First-principles data

[r²SCAN+rVV10] BiHgO2Cl (P2_1/m), (101) surface: γ_surf = 0.48 J m-2